Simulation summary

| Formula | Space group | Theory | K<sub>0</sub> [GPa] |
|---|---|---|---|
| rhombohedral KPrO<sub>2</sub> | R-3m | DFT-r2SCAN | 75 |